First-principles data

## NaAuPbTe<sub>2</sub> [P-1], Sr<sub>Pb</sub> defect, 1 in 6
DFT-HSE06 results
calculated widest gap near the Fermi level: 1.764 eV
calculated gap between filled and empty levels: 1.764 eV

## Al<sub>8</sub>C<sub>3</sub>N<sub>4</sub> [R-3m], Sb<sub>Al</sub> defect (next to 3 C), 1 in 24
DFT (LDA) results
remark: doubtful: it includes the strain energy of another functional's geometry
substitution energy: 4.30 eV

## La<sub>6</sub>IrRhO<sub>14</sub> [C2/m]
DFT-r2SCAN results
remark: doubtful
energy of formation: -2.85 eV/atom

## Ti<sub>2</sub>NSb(11-20) [P6<sub>3</sub>/mmc], 8.0 Å film
PET-OMAD-S (machine-learned potential) results
surface energy: 1.47 J/m2

## Ti<sub>8</sub>Ta(110) [I4/mmm], 12.2 Å film
optPBE-vdW results
density of states within about 0.2 eV of the Fermi level: 2.021 states/eV per atom

## rock-salt MgSe, Ir<sub>Mg</sub> defect, 1 in 16
DFT-r2SCAN results
calculated widest gap near the Fermi level: 1.305 eV
calculated gap between filled and empty levels: 0.000 eV
experimental value: undoped MgSe (zincblende, F-43m): band gap 4.0 eV

## Gd2Au2Sn [P4/mbm], (100) surface, 3.9 Å film
MS0 results
spin polarisation near the Fermi level: 21.57 %
largest spin moment on one atom: 6.987 μB

## CoPt2 [P-62m], (10-10) surface, 12.6 Å film
DFT-PBEsol results
work function: 5.38 eV

## TiCo<sub>3</sub>(100) [I4/mmm], 3.6 Å film
WC results
remark: doubtful
net moment: 0.64 μB/atom

## Sr<sub>3</sub>Al<sub>2</sub>SnO<sub>9</sub> [P-3m1], O<sub>i</sub><sup>0</sup> defect, 45-atom cell
DFT-r2SCAN results
density of states within about 0.4 eV of the Fermi level: 0.513 states/eV per atom

## AuCu<sub>2</sub>InSn<sub>4</sub> [P-3m1]
DFT-HSE06 results
calculated band gap: 0.00 eV

## Ag<sub>2</sub>Te<sub>2</sub>Se [P-1], S<sub>Te</sub> defect, 1 in 14
DFT-PBEsol results
lattice constant a: 4.124 Å
lattice constant b: 4.125 Å
lattice constant c: 8.797 Å
mean distance from the doped site to its 4 nearest neighbours: 2.561 Å
change in volume per atom: -1.170 %